[r²SCAN on HSE06 geometries] m-HfO2, Ba on the Hf site (Ba(Hf)), defect charge -1, electron spin 1/2, point symmetry ~C1 (remark: this charge is never the stable one): total spin population on the Ba atoms = 0.02 electrons, total spin population on the Hf atoms = -0.02 electrons, total spin population on the O atoms = 1.00 electrons